Simulation summary

compound, space group, method, result
Fe6Sn23, Fm-3m, r2SCAN, nearest-neighbour bond length d(Fe–Sn) 2.67 Å; Sn–Sn nearest-neighbor distance 3.10 Å
Co(CH4N2S)2(SCN)2, P-1, r²SCAN+rVV10, nearest-neighbour bond length d(N–H) 1.01 Å; nearest-neighbour bond length d(C–N) 1.18 Å; nearest-neighbour bond length d(C–S) 1.62 Å; nearest-neighbour bond length d(Co–N) 1.99 Å
Sr2CuPoO6, I4/m, r2SCAN, nearest-neighbour bond length d(Cu–O) 1.96 Å; nearest-neighbour bond length d(Po–O) 2.04 Å; nearest-neighbour bond length d(Sr–O) 2.63 Å
Rb2Pd3HfS6, Fmmm, r2SCAN, nearest-neighbour bond length d(Pd–S) 2.34 Å; nearest-neighbour bond length d(Hf–S) 2.56 Å; nearest-neighbour bond length d(Rb–S) 3.27 Å
MgZn3W4O16, P2, r2SCAN, nearest-neighbour bond length d(W–O) 1.79 Å; nearest-neighbour bond length d(Zn–O) 2.02 Å; nearest-neighbour bond length d(Mg–O) 2.06 Å
PtZnSn, F-43m, r2SCAN, nearest-neighbour bond length d(Pt–Sn) 2.67 Å; nearest-neighbour bond length d(Pt–Zn) 2.67 Å
Yb4Ni2C5, Pmm2, r2SCAN, C–C nearest-neighbor distance 1.36 Å; nearest-neighbour bond length d(Ni–C) 1.92 Å; nearest-neighbour bond length d(Yb–C) 2.36 Å
Mg3B7O13S, I-4c2, r2SCAN, nearest-neighbour bond length d(B–O) 1.43 Å; nearest-neighbour bond length d(Mg–O) 2.02 Å; nearest-neighbour bond length d(Mg–S) 2.66 Å
AcH2F, P63/mmc, r2SCAN, H–H nearest-neighbor distance 2.41 Å; nearest-neighbour bond length d(Ac–F) 2.47 Å
C8H16Ba2O14, P-1, r²SCAN+rVV10, nearest-neighbour bond length d(H–O) 0.98 Å; nearest-neighbour bond length d(H–C) 1.09 Å; nearest-neighbour bond length d(C–O) 1.25 Å; nearest-neighbour bond length d(Ba–O) 2.75 Å
Ni2Co(PO4)2, P21, r²SCAN+U, nearest-neighbour bond length d(P–O) 1.53 Å; nearest-neighbour bond length d(Ni–O) 2.01 Å; nearest-neighbour bond length d(Co–O) 2.02 Å
YRuP, Pnma, r2SCAN, nearest-neighbour bond length d(Ru–P) 2.41 Å; nearest-neighbour bond length d(Y–P) 2.87 Å
SrPdRuO6, P312, r2SCAN, nearest-neighbour bond length d(Ru–O) 1.92 Å; nearest-neighbour bond length d(Pd–O) 1.98 Å; nearest-neighbour bond length d(Sr–O) 2.52 Å
MnCu4Au, Pmmm, r2SCAN, Cu–Cu nearest-neighbor distance 2.54 Å; nearest-neighbour bond length d(Mn–Cu) 2.60 Å; nearest-neighbour bond length d(Cu–Au) 2.68 Å
BaSr2UO6, Pc, r2SCAN, nearest-neighbour bond length d(U–O) 2.07 Å; nearest-neighbour bond length d(Sr–O) 2.46 Å; nearest-neighbour bond length d(Ba–O) 2.62 Å
ScIrB4, Pbam, r2SCAN, B–B nearest-neighbor distance 1.69 Å; nearest-neighbour bond length d(Ir–B) 2.19 Å; nearest-neighbour bond length d(Sc–B) 2.54 Å
La3NiSn3, C2/m, r2SCAN, nearest-neighbour bond length d(Ni–Sn) 2.63 Å; Sn–Sn nearest-neighbor distance 2.99 Å; nearest-neighbour bond length d(La–Sn) 3.26 Å
Sr4Cu3In, Pmm2, r2SCAN, Cu–Cu nearest-neighbor distance 2.52 Å; nearest-neighbour bond length d(Cu–In) 2.68 Å; nearest-neighbour bond length d(Sr–Cu) 3.12 Å; nearest-neighbour bond length d(Sr–In) 3.38 Å
BaCuCmSe3, Cmcm, r²SCAN+rVV10, nearest-neighbour bond length d(Cu–Se) 2.45 Å; dNN(Cm–Se) 2.86 Å; nearest-neighbour bond length d(Ba–Se) 3.24 Å
Ag4PbP10, R3m, r2SCAN, P–P nearest-neighbor distance 2.18 Å; nearest-neighbour bond length d(Ag–P) 2.44 Å; nearest-neighbour bond length d(Pb–P) 2.87 Å
Ba2Ta5O9, P4/mmm, r2SCAN, nearest-neighbour bond length d(Ta–O) 1.97 Å; nearest-neighbour bond length d(Ba–O) 2.83 Å
GdAu, Pm-3m, r2SCAN, nearest-neighbour bond length d(Gd–Au) 3.13 Å
Mg2TaAl5, I4/mmm, r2SCAN, Al–Al nearest-neighbor distance 2.78 Å; nearest-neighbour bond length d(Ta–Al) 2.78 Å; Mg–Mg nearest-neighbor distance 2.79 Å
CsK2SrCl5, Immm, r²SCAN+rVV10, nearest-neighbour bond length d(Sr–Cl) 2.72 Å; nearest-neighbour bond length d(K–Cl) 3.03 Å; nearest-neighbour bond length d(Cs–Cl) 3.82 Å